crystal, method, remark, shortest bond from adsorbate O to surface Ir [Å], O-O bond length within the adsorbate [Å]
adsorbed O3 on Ir(211), rev-vdW-DF2, "a stray imaginary mode, so a lower structure may lie near; some starts fell apart, so it may be short-lived", 1.92, 1.43